Relaxed structures from a DFT study of atomic Si adsorbed on Si-terminated Mo3Si(110) precovered with 8.9 C per nm²

They can include metastable forms and reference structures, such as a clean host or a free molecule. Learned potentials proposed many of the starting structures, and made any amorphous part.

A slab (C12Mo48Si25), relaxed in rev-vdW-DF2 with the first 32 atoms held:
85
Lattice="11.9807 0 0 -3.9936 11.2955 0 0 0 20" pbc="T T F"
Si 5.99 0 6
Si 9.984 1.412 6
Si 1.997 2.824 6
Si 5.99 4.236 6
Si -1.997 5.648 6
Si 1.997 7.06 6
Si 5.99 8.472 6
Si -1.997 9.884 6
Mo 0.499 0.706 6.865
Mo 3.494 0.706 6.865
Mo -0.499 3.53 6.865
Mo 8.486 3.53 6.865
Mo 4.493 6.354 6.865
Mo 7.488 6.354 6.865
Mo 0.499 9.178 6.865
Mo 3.494 9.178 6.865
Mo 7.987 0.706 7.729
Mo 5.99 2.118 7.729
Mo 3.994 3.53 7.729
Mo 1.997 4.942 7.729
Mo 0 6.354 7.729
Mo -1.997 7.766 7.729
Mo 7.987 9.178 7.729
Mo 5.99 10.589 7.729
Mo 1.498 2.118 8.594
Mo 10.483 2.118 8.594
Mo 6.489 4.942 8.594
Mo 9.485 4.942 8.594
Mo 2.496 7.766 8.594
Mo 5.491 7.766 8.594
Mo -1.498 10.589 8.594
Mo 1.498 10.589 8.594
Si 3.974 1.43 9.432
Si 7.985 2.873 9.437
Si 0.036 4.264 9.417
Si 4.005 5.665 9.417
Si 0.009 8.464 9.4
Si 7.967 11.272 9.414
Si 7.952 7.081 9.481
Si 3.969 9.872 9.48
Mo 9.38 0.695 10.339
Mo 6.523 0.792 10.274
Mo 2.555 3.538 10.334
Mo 5.465 3.484 10.313
Mo -1.38 6.409 10.299
Mo 1.522 6.263 10.423
Mo 6.424 9.309 10.414
Mo -2.547 9.06 10.492
Mo 0.041 10.592 10.946
Mo -0.026 2.117 11.078
Mo 9.979 3.617 11.087
Mo 1.968 9.107 11.146
Mo 1.908 0.605 11.195
Mo 5.963 6.351 11.163
Mo 4.011 7.73 11.23
Mo 7.987 4.996 11.374
C -1.969 7.64 11.959
C 10.013 1.705 12.13
Mo 4.591 1.835 12.105
Mo 7.756 2.246 12.125
Mo 0.392 4.704 12.112
Mo 3.469 5 12.075
Mo 0.022 7.725 12.176
Mo 4.022 10.64 12.173
Mo 7.14 11.03 12.265
C 6.312 0.657 12.393
C 2.293 7.067 12.358
Mo 8.035 7.978 12.359
C -2.955 10.154 12.433
Si 5.835 3.955 12.793
Si 2.048 2.761 12.851
Si -1.855 5.885 12.88
C 0.271 9.689 12.895
Si 5.667 8.978 12.98
C 2.876 1.154 13.169
C 5.969 7.247 13.15
C 8.382 6.003 13.27
Si -1.343 10.613 13.316
C 2.097 4.439 13.578
C -0.218 6.176 13.633
Si 1.856 10.496 13.567
C 5.663 10.632 13.726
Si 9.251 1.103 13.86
Si 6.705 5.765 13.93
Si 1.579 6.153 13.95

A slab (C12Mo48Si25), relaxed in rev-vdW-DF2 with the first 32 atoms held:
85
Lattice="11.9807 0 0 -3.9936 11.2955 0 0 0 20" pbc="T T F"
Si 5.99 0 6
Si 9.984 1.412 6
Si 1.997 2.824 6
Si 5.99 4.236 6
Si -1.997 5.648 6
Si 1.997 7.06 6
Si 5.99 8.472 6
Si -1.997 9.884 6
Mo 0.499 0.706 6.865
Mo 3.494 0.706 6.865
Mo -0.499 3.53 6.865
Mo 8.486 3.53 6.865
Mo 4.493 6.354 6.865
Mo 7.488 6.354 6.865
Mo 0.499 9.178 6.865
Mo 3.494 9.178 6.865
Mo 7.987 0.706 7.729
Mo 5.99 2.118 7.729
Mo 3.994 3.53 7.729
Mo 1.997 4.942 7.729
Mo 0 6.354 7.729
Mo -1.997 7.766 7.729
Mo 7.987 9.178 7.729
Mo 5.99 10.589 7.729
Mo 1.498 2.118 8.594
Mo 10.483 2.118 8.594
Mo 6.489 4.942 8.594
Mo 9.485 4.942 8.594
Mo 2.496 7.766 8.594
Mo 5.491 7.766 8.594
Mo -1.498 10.589 8.594
Mo 1.498 10.589 8.594
Si 3.984 1.434 9.421
Si 7.988 2.853 9.429
Si 0.031 4.282 9.422
Si 3.996 5.657 9.398
Si -0.008 8.457 9.417
Si 7.987 11.277 9.424
Si 7.951 7.092 9.509
Si 3.977 9.874 9.462
Mo 9.415 0.676 10.335
Mo 6.555 0.767 10.283
Mo 5.473 3.454 10.31
Mo 2.558 3.553 10.329
Mo -1.471 6.436 10.336
Mo 1.481 6.279 10.426
Mo 6.429 9.286 10.405
Mo -2.56 9.153 10.597
Mo 0.067 10.613 10.93
Mo 0.008 2.139 11.065
Mo 9.989 3.577 11.087
Mo 1.973 9.114 11.138
Mo 1.992 0.69 11.192
Mo 5.911 6.276 11.181
Mo 3.999 7.73 11.166
Mo 7.965 4.896 11.336
C 10.087 1.65 12.137
Mo 4.645 1.825 12.11
Mo 7.825 2.184 12.137
Mo 0.397 4.728 12.123
Mo 3.463 5.028 12.059
C -1.944 7.682 12.064
Mo 8.024 7.599 12.198
Mo 0.021 7.77 12.217
Mo 4.084 10.583 12.163
Mo 7.262 10.952 12.203
C 2.299 7.094 12.347
C 6.371 0.634 12.407
C -2.788 10.319 12.421
Si 5.83 3.95 12.779
Si 2.062 2.797 12.871
Si -1.801 5.866 12.919
Si 5.735 8.87 12.94
C 0.343 9.729 12.9
C 2.945 1.239 13.217
C 8.451 5.746 13.281
C 6.153 7.206 13.286
Si -1.228 10.705 13.341
C 2.12 4.469 13.586
Si 1.96 10.466 13.589
C 5.787 10.541 13.649
C -0.184 6.202 13.671
Si 9.36 1.013 13.849
Si 1.614 6.182 13.947
Si 6.793 5.664 13.996

A slab (C12Mo48Si25), relaxed in rev-vdW-DF2 with the first 32 atoms held:
85
Lattice="11.9807 0 0 -3.9936 11.2955 0 0 0 20" pbc="T T F"
Si 5.99 0 6
Si 9.984 1.412 6
Si 1.997 2.824 6
Si 5.99 4.236 6
Si -1.997 5.648 6
Si 1.997 7.06 6
Si 5.99 8.472 6
Si -1.997 9.884 6
Mo 0.499 0.706 6.865
Mo 3.494 0.706 6.865
Mo -0.499 3.53 6.865
Mo 8.486 3.53 6.865
Mo 4.493 6.354 6.865
Mo 7.488 6.354 6.865
Mo 0.499 9.178 6.865
Mo 3.494 9.178 6.865
Mo 7.987 0.706 7.729
Mo 5.99 2.118 7.729
Mo 3.994 3.53 7.729
Mo 1.997 4.942 7.729
Mo 0 6.354 7.729
Mo -1.997 7.766 7.729
Mo 7.987 9.178 7.729
Mo 5.99 10.589 7.729
Mo 1.498 2.118 8.594
Mo 10.483 2.118 8.594
Mo 6.489 4.942 8.594
Mo 9.485 4.942 8.594
Mo 2.496 7.766 8.594
Mo 5.491 7.766 8.594
Mo -1.498 10.589 8.594
Mo 1.498 10.589 8.594
Si 7.973 2.791 9.443
Si 0.019 4.252 9.407
Si 4.031 5.658 9.418
Si 7.961 7.084 9.43
Si -0.031 8.467 9.399
Si -3.968 11.293 9.424
Si 3.994 1.405 9.464
Si 4.016 9.914 9.455
Mo 5.457 3.471 10.324
Mo 2.56 3.575 10.32
Mo -1.443 6.424 10.338
Mo 9.404 0.742 10.407
Mo 6.549 0.764 10.427
Mo 1.47 6.289 10.352
Mo 6.52 9.289 10.382
Mo -2.523 9.023 10.543
Mo 7.904 4.866 10.966
Mo 2.029 9.053 11.023
Mo 0.026 10.53 10.994
Mo 0.036 2.16 11.106
Mo 10.046 3.641 11.127
Mo 1.994 0.667 11.232
Mo 4.037 7.726 11.153
Mo 6.026 6.369 11.287
C -2.248 7.415 12.03
Mo 4.619 1.843 12.105
Mo 0.454 4.797 12.095
Mo 3.43 5.119 12.069
Mo 4.149 10.545 12.145
C 10.171 1.664 12.21
Mo -0.073 7.816 12.178
Mo 7.205 10.97 12.187
C 2.172 7.147 12.303
C -2.783 10.337 12.331
Mo 8.064 2.321 12.432
C 6.573 0.94 12.592
Si 5.894 8.707 12.845
Si 2.052 2.853 12.876
Si 5.596 4.124 12.855
Si -1.851 5.693 12.857
C 8.745 4.437 12.951
Si 1.732 10.634 12.988
C 7.054 7.259 13.08
C 0.122 9.749 13.103
C 2.898 1.277 13.24
Mo 8.63 8.567 13.155
C 2.109 4.534 13.591
Si 7.297 5.468 13.593
C -0.266 6.203 13.607
C 5.753 10.405 13.637
Si -1.377 10.759 13.559
Si 9.47 0.895 13.936
Si 1.532 6.234 13.966

A slab (C12Mo48Si25), relaxed in rev-vdW-DF2 with the first 32 atoms held:
85
Lattice="11.9807 0 0 -3.9936 11.2955 0 0 0 20" pbc="T T F"
Si 5.99 0 6
Si 9.984 1.412 6
Si 1.997 2.824 6
Si 5.99 4.236 6
Si -1.997 5.648 6
Si 1.997 7.06 6
Si 5.99 8.472 6
Si -1.997 9.884 6
Mo 0.499 0.706 6.865
Mo 3.494 0.706 6.865
Mo -0.499 3.53 6.865
Mo 8.486 3.53 6.865
Mo 4.493 6.354 6.865
Mo 7.488 6.354 6.865
Mo 0.499 9.178 6.865
Mo 3.494 9.178 6.865
Mo 7.987 0.706 7.729
Mo 5.99 2.118 7.729
Mo 3.994 3.53 7.729
Mo 1.997 4.942 7.729
Mo 0 6.354 7.729
Mo -1.997 7.766 7.729
Mo 7.987 9.178 7.729
Mo 5.99 10.589 7.729
Mo 1.498 2.118 8.594
Mo 10.483 2.118 8.594
Mo 6.489 4.942 8.594
Mo 9.485 4.942 8.594
Mo 2.496 7.766 8.594
Mo 5.491 7.766 8.594
Mo -1.498 10.589 8.594
Mo 1.498 10.589 8.594
Si 11.948 0.017 9.414
Si 0.009 4.258 9.434
Si 4.031 5.65 9.414
Si -0.039 8.411 9.438
Si 3.976 9.909 9.448
Si 3.999 1.384 9.465
Si 7.985 2.804 9.452
Si 7.966 7.107 9.488
Mo 2.582 3.528 10.307
Mo 5.491 3.457 10.324
Mo -2.567 9.253 10.311
Mo 9.394 0.726 10.397
Mo 6.55 0.758 10.393
Mo 1.484 6.245 10.379
Mo -1.5 6.422 10.43
Mo 6.413 9.301 10.372
Mo 7.956 4.892 11.038
Mo 2.015 9.012 11.045
Mo 0.037 10.481 11.004
Mo 0.032 2.11 11.103
Mo 4.025 7.696 11.141
Mo 1.962 0.607 11.207
Mo 10.046 3.596 11.151
Mo 6.028 6.354 11.283
Mo 3.487 5.037 12.043
Mo 4.642 1.772 12.102
Mo 0.539 4.696 12.126
Mo 8.32 7.954 12.126
Mo 4.122 10.532 12.143
C 10.168 1.612 12.212
Mo 7.22 10.886 12.203
C 2.229 7.076 12.334
Mo -0.009 7.671 12.314
Mo 8.036 2.283 12.428
C -2.881 10.084 12.428
C -1.988 7.083 12.464
C 6.579 0.864 12.57
Si 2.102 2.741 12.851
Si 5.629 4.022 12.853
Si 5.783 8.668 12.935
C 8.728 4.326 13.046
Si 1.702 10.583 13.018
Si -1.703 5.392 13.114
C 0.133 9.616 13.123
C 2.911 1.145 13.196
C 6.79 7.187 13.286
Si -1.398 10.636 13.424
C 2.239 4.395 13.59
Si 7.242 5.424 13.603
C 5.727 10.378 13.635
C -0.086 6.019 13.738
Si 9.48 0.869 13.938
Si 1.712 6.092 14.007

A slab (C12Mo48Si25), relaxed in rev-vdW-DF2 with the first 32 atoms held:
85
Lattice="11.9807 0 0 -3.9936 11.2955 0 0 0 20" pbc="T T F"
Si 5.99 0 6
Si 9.984 1.412 6
Si 1.997 2.824 6
Si 5.99 4.236 6
Si -1.997 5.648 6
Si 1.997 7.06 6
Si 5.99 8.472 6
Si -1.997 9.884 6
Mo 0.499 0.706 6.865
Mo 3.494 0.706 6.865
Mo -0.499 3.53 6.865
Mo 8.486 3.53 6.865
Mo 4.493 6.354 6.865
Mo 7.488 6.354 6.865
Mo 0.499 9.178 6.865
Mo 3.494 9.178 6.865
Mo 7.987 0.706 7.729
Mo 5.99 2.118 7.729
Mo 3.994 3.53 7.729
Mo 1.997 4.942 7.729
Mo 0 6.354 7.729
Mo -1.997 7.766 7.729
Mo 7.987 9.178 7.729
Mo 5.99 10.589 7.729
Mo 1.498 2.118 8.594
Mo 10.483 2.118 8.594
Mo 6.489 4.942 8.594
Mo 9.485 4.942 8.594
Mo 2.496 7.766 8.594
Mo 5.491 7.766 8.594
Mo -1.498 10.589 8.594
Mo 1.498 10.589 8.594
Si 0 8.439 9.327
Si 11.926 0.042 9.396
Si 7.99 2.793 9.444
Si -0.003 4.277 9.443
Si 4 5.661 9.407
Si 3.997 1.341 9.511
Si 7.999 7.087 9.454
Si 3.989 9.893 9.454
Mo 2.559 3.539 10.277
Mo -2.672 9.264 10.323
Mo 9.401 0.697 10.382
Mo 6.553 0.755 10.406
Mo 5.527 3.401 10.379
Mo 1.457 6.287 10.418
Mo 6.426 9.291 10.401
Mo -1.451 6.498 10.454
Mo 7.967 4.915 10.982
Mo 1.97 9.078 11
Mo 0.009 2.13 11.091
Mo 1.925 0.657 11.196
Mo 10.041 3.602 11.155
Mo 6.052 6.468 11.198
Mo 3.975 7.686 11.192
Mo -0.116 10.313 11.155
C -1.263 8.294 11.492
Mo 4.538 1.751 12.043
Mo 3.727 4.879 11.99
C 10.159 1.59 12.216
C 5.778 4.463 12.207
Mo 8.567 7.853 12.207
Mo 4.105 10.524 12.158
Mo 7.237 10.889 12.192
Mo 0.327 4.849 12.258
Mo 8.075 2.197 12.394
C -2.888 10.149 12.528
C 6.484 0.897 12.594
Si 2.029 2.964 12.808
Si 9.789 5.648 12.902
Mo 0.112 7.921 12.873
Si 5.938 8.599 12.934
C 8.563 4.223 13.01
Si 2.197 6.536 12.997
Si 1.576 10.633 13.03
C 2.749 1.349 13.196
C 6.858 7.039 13.242
C 2.239 4.724 13.428
Si 6.954 5.179 13.442
Si 2.943 8.643 13.527
C -0.527 6.139 13.568
C -0.002 9.885 13.582
C 5.812 10.314 13.621
Si -1.522 10.88 13.568
Si 9.489 0.795 13.958

A slab (C12Mo48Si24), relaxed in rev-vdW-DF2 with the first 32 atoms held:
84
Lattice="11.9807 0 0 -3.9936 11.2955 0 0 0 20" pbc="T T F"
Si 5.99 0 6
Si 9.984 1.412 6
Si 1.997 2.824 6
Si 5.99 4.236 6
Si -1.997 5.648 6
Si 1.997 7.06 6
Si 5.99 8.472 6
Si -1.997 9.884 6
Mo 0.499 0.706 6.865
Mo 3.494 0.706 6.865
Mo -0.499 3.53 6.865
Mo 8.486 3.53 6.865
Mo 4.493 6.354 6.865
Mo 7.488 6.354 6.865
Mo 0.499 9.178 6.865
Mo 3.494 9.178 6.865
Mo 7.987 0.706 7.729
Mo 5.99 2.118 7.729
Mo 3.994 3.53 7.729
Mo 1.997 4.942 7.729
Mo 0 6.354 7.729
Mo -1.997 7.766 7.729
Mo 7.987 9.178 7.729
Mo 5.99 10.589 7.729
Mo 1.498 2.118 8.594
Mo 10.483 2.118 8.594
Mo 6.489 4.942 8.594
Mo 9.485 4.942 8.594
Mo 2.496 7.766 8.594
Mo 5.491 7.766 8.594
Mo -1.498 10.589 8.594
Mo 1.498 10.589 8.594
Si 4.014 1.454 9.426
Si 0.019 4.247 9.407
Si 4.021 5.654 9.412
Si 7.966 7.086 9.406
Si -0.018 8.461 9.412
Si -3.976 11.288 9.398
Si 7.958 2.769 9.471
Si 3.978 9.899 9.454
Mo 2.541 3.578 10.335
Mo -1.426 6.402 10.334
Mo 6.541 9.262 10.334
Mo 9.406 0.687 10.398
Mo 5.461 3.535 10.387
Mo 1.484 6.276 10.405
Mo 6.534 0.764 10.517
Mo -2.557 8.996 10.537
Mo 7.921 4.897 10.924
Mo 0.025 10.605 10.915
Mo 0.018 2.123 11.09
Mo 10.029 3.599 11.111
Mo 4.025 7.724 11.146
Mo 1.973 9.08 11.132
Mo 1.943 0.639 11.215
Mo 6.019 6.381 11.2
Mo 4.414 1.891 12.026
C -2.237 7.374 11.996
Mo 0.393 4.762 12.11
Mo 3.409 5.104 12.054
Mo 4.323 10.366 12.095
C 10.204 1.583 12.204
Mo -0.078 7.795 12.2
Mo 7.293 10.899 12.153
C 2.183 7.138 12.316
C -2.683 10.257 12.333
Mo 8.12 2.271 12.447
C 6.262 1.416 12.616
Si 6.018 8.61 12.821
Si 2.002 2.831 12.879
C 8.594 4.362 12.913
Si -1.96 5.619 12.857
C 0.417 9.822 12.877
Si 2.016 10.855 13.017
C 7.157 7.172 13.094
C 2.828 1.232 13.219
Mo 8.72 8.508 13.203
Si 6.933 5.304 13.421
Si -1.195 10.672 13.481
C 2.112 4.53 13.579
C -0.332 6.151 13.589
C 5.899 10.305 13.629
Si 9.438 0.753 13.885
Si 1.489 6.215 13.962
